Q: What does transition-state theory on optB88-vdW//r2SCAN+rVV10 give for the reaction O-H* + MoCl5 → O-MoCl4* + HCl at a full inhibitor layer of HCOOH (bound by HCOOH + OH* → CHO2* + H2O; 4.1 per nm²), less one molecule per cell, on amorphous SiO₂ with 4.1 OH per 100 Å² of surface (1.45 nm² supercell, gas pressure 10 Pa) (remark: not checked against measurements; one patch of a glass that a learned potential made; the slab has a lower form; with estimated vibrations)?
A: The log₁₀ of the net reaction rate per surface site (s⁻¹) at 250 °C, side reactions ignored is -7.4, the log₁₀ of the net reaction rate per surface site (s⁻¹) at 400 °C, side reactions ignored is -6.0 and the log₁₀ of the net reaction rate per surface site (s⁻¹) at 550 °C, side reactions ignored is -5.1.

Q: What does transition-state theory on rev-vdW-DF2//r2SCAN+rVV10 give for the reaction N-H* + SiH(NMe2)3 → N-Si(NMe2)3* + H2 (SiH(NMe2)3 = tris(dimethylamino)silane) on NH₂/NH-terminated amorphous Si₃N₄ (4.3 NH₂/nm², 4.3 NH/nm²) (1.16 nm² supercell, gas pressure 10 Pa) (remark: this method missed its lab check on sticking probabilities; its edge-sharing tetrahedra may be unusually reactive; one patch of a glass that a learned potential made; the adsorbed and transition states count from slightly different forms of the surface; the slab has a lower form; with estimated vibrations)?
A: The log₁₀ of the net reaction rate per surface site (s⁻¹) at 150 °C, side reactions ignored is -15.6, the log₁₀ of the net reaction rate per surface site (s⁻¹) at 250 °C, side reactions ignored is -13.1, the log₁₀ of the net reaction rate per surface site (s⁻¹) at 350 °C, side reactions ignored is -11.4 and the log₁₀ of the net reaction rate per surface site (s⁻¹) at 450 °C, side reactions ignored is -10.2.